LiCuGa2Se4 (I-42m), -0.5% uniaxial strain along [100]
functional: DFT (r2SCAN)
strain-induced change in total energy: 0.074 meV/atom
uniaxial normal stress (compression negative): -0.214 GPa

Al3BN4 (P-43m), +1% biaxial strain in the (110) plane, other dimensions held
functional: MS0
strain-induced change in total energy: 2.948 meV/atom
average in-plane stress (tensile positive): 5.782 GPa

cubic spinel zinc gallate, -1% uniaxial strain along [111]
functional: r2SCAN+D3(BJ)-ATM
strain-induced change in total energy: 0.957 meV/atom
uniaxial normal stress (compression negative): -2.978 GPa

orthorhombic lanthanum yttrium oxide, +2.4% biaxial strain in the (001) plane
functional: DFT (r2SCAN)
strain-induced change in total energy: 12.15 meV/atom
average in-plane stress (tensile positive): 5.162 GPa

zirconium(IV) nitride (R-3m, no. 166), -0.8% biaxial strain in the (0001) plane
functional: DFT (PBEsol)
strain-induced change in total energy: 2.280 meV/atom
average in-plane stress (tensile positive): -3.758 GPa

Sr2ZnO3 (Pnma), +2% biaxial strain in the (100) plane
functional: DFT (PBEsol)
strain-induced change in total energy: 5.132 meV/atom
average in-plane stress (tensile positive): 2.755 GPa

TiGeO4 (Cmmm, no. 65), -0.75% uniaxial strain along [001]
functional: DFT (PBEsol)
strain-induced change in total energy: 0.790 meV/atom
uniaxial normal stress (compression negative): -3.183 GPa

PtSnTiS6 (P3m1, no. 156), +3.6% shear strain between [1-100] and [11-20]
functional: PET-MAD-S 1.6+D3(BJ) (machine-learned potential)
strain-induced change in total energy: 4.175 meV/atom
shear stress τ: 1.880 GPa

CsClF6 (R-3m, no. 166), +2% uniaxial strain along [11-20], other dimensions held
functional: DFT (PBEsol)
strain-induced change in total energy: 0.343 meV/atom
uniaxial normal stress (compression negative): 0.296 GPa

ordered AlAs0.8Sb0.2 (I-4m2, no. 119), -0.5% uniaxial strain along [001]
functional: GFN1-xTB (tight binding)
strain-induced change in total energy: 0.080 meV/atom
uniaxial normal stress (compression negative): -0.225 GPa

zircon-type LuVO4 (I41/amd), +2.4% biaxial strain in the (001) plane
functional: DFT (r2SCAN)
strain-induced change in total energy: 11.64 meV/atom
average in-plane stress (tensile positive): 5.750 GPa

ordered HgS0.25Se0.25Te0.5 (I-42m, no. 121), -2.4% uniaxial strain along [110]
functional: PET-OMat-S+D3(BJ) (machine-learned potential)
strain-induced change in total energy: 2.188 meV/atom
uniaxial normal stress (compression negative): -0.932 GPa

ZnAl2O4 spinel (Fd-3m), -2.25% uniaxial strain along [111]
functional: DFT (PBEsol)
strain-induced change in total energy: 5.117 meV/atom
uniaxial normal stress (compression negative): -7.652 GPa

laitakarite (Bi4Se3) (R-3m), -4.5% uniaxial strain along [1-100]
functional: HSE06+D3(BJ)
strain-induced change in total energy: 9.664 meV/atom
uniaxial normal stress (compression negative): -2.229 GPa

ordered In0.2Ga0.8Sb (R3m, no. 160), +2.4% biaxial strain in the (0001) plane
functional: PBE0
strain-induced change in total energy: 12.56 meV/atom
average in-plane stress (tensile positive): 2.637 GPa

Al2ScN3 (I-4m2, no. 119), -1.5% uniaxial strain along [100]
functional: DFT (r2SCAN)
strain-induced change in total energy: 2.284 meV/atom
uniaxial normal stress (compression negative): -4.039 GPa

ZnNa2SiS2Se2 (Fmm2, no. 42), +2.4% biaxial strain in the (010) plane, other dimensions held
functional: DFT (PBEsol)
strain-induced change in total energy: 8.317 meV/atom
average in-plane stress (tensile positive): 2.188 GPa

ordered Mg0.25Zn0.75Se0.5Te0.5 (P3m1, no. 156), -3.6% biaxial strain in the (0001) plane
functional: DFT (LDA)
strain-induced change in total energy: 25.02 meV/atom
average in-plane stress (tensile positive): -4.324 GPa

TlRbCs2Cl4 (I4/mmm, no. 139), -2% uniaxial strain along [001]
functional: SCAN+rVV10
strain-induced change in total energy: 2.798 meV/atom
uniaxial normal stress (compression negative): -1.008 GPa

rock-salt cadmium oxide, +2.4% biaxial strain in the (001) plane
functional: PET-OMat-S (machine-learned potential)
strain-induced change in total energy: 7.059 meV/atom
average in-plane stress (tensile positive): 3.313 GPa

ordered ZnS0.4Se0.4Te0.2 (R3m, no. 160), +3% biaxial strain in the (10-10) plane, other dimensions held
functional: DFT (r2SCAN)
strain-induced change in total energy: 18.23 meV/atom
average in-plane stress (tensile positive): 4.042 GPa

ordered Hg0.5Mg0.5Se (Pmc21, no. 26), +3.6% biaxial strain in the (001) plane
functional: MS2
strain-induced change in total energy: 17.32 meV/atom
average in-plane stress (tensile positive): 2.738 GPa

Cu2BeBrCl3 (Cm, no. 8), -1.6% biaxial strain in the (010) plane
functional: GFN1-xTB (tight binding)
strain-induced change in total energy: 1.772 meV/atom
average in-plane stress (tensile positive): -0.782 GPa

cubic Na3Sb (Fm-3m), +2.25% biaxial strain in the (001) plane
functional: DFT (PBEsol)
strain-induced change in total energy: 1.280 meV/atom
average in-plane stress (tensile positive): 0.360 GPa

ordered Ga0.5Al1.5NP (P3m1, no. 156), +3% biaxial strain in the (0001) plane
functional: WC
strain-induced change in total energy: 16.67 meV/atom
average in-plane stress (tensile positive): 5.544 GPa

Zn4Cd3Se7 (R3m, no. 160), +2% biaxial strain in the (0001) plane
functional: DFT (r2SCAN)
strain-induced change in total energy: 6.293 meV/atom
average in-plane stress (tensile positive): 1.948 GPa

scandium(III) sulfide (C2/m, no. 12), -2.25% uniaxial strain along [010], other dimensions held
functional: PET-OMat-S (machine-learned potential)
strain-induced change in total energy: 4.355 meV/atom
uniaxial normal stress (compression negative): -2.958 GPa

NiPt2Ru3 (P4/mmm, no. 123), +1.5% biaxial strain in the (100) plane
functional: MACE-MPA-0 (machine-learned potential)
strain-induced change in total energy: 9.181 meV/atom
average in-plane stress (tensile positive): 6.837 GPa

Pt2Sn3S8Se2 (P3m1, no. 156), -1.5% uniaxial strain along [11-20]
functional: r2SCAN+D3(BJ)
strain-induced change in total energy: 2.133 meV/atom
uniaxial normal stress (compression negative): -2.094 GPa

rubidium hexachlorozirconate (R-3, no. 148), +3.6% biaxial strain in the (11-20) plane, other dimensions held
functional: r2SCAN+D3(BJ)-ATM
remark: doubtful: a control may not isolate what it is meant to, or may not be quite as described
strain-induced change in total energy: 7.674 meV/atom
average in-plane stress (tensile positive): 1.041 GPa

Al4P2AsSb (Amm2), -0.75% biaxial strain in the (001) plane
functional: DFT (r2SCAN)
strain-induced change in total energy: 0.994 meV/atom
average in-plane stress (tensile positive): -0.920 GPa

InAuTi (F-43m, no. 216), +1% biaxial strain in the (001) plane
functional: DFT (PBEsol)
strain-induced change in total energy: 1.779 meV/atom
average in-plane stress (tensile positive): 1.474 GPa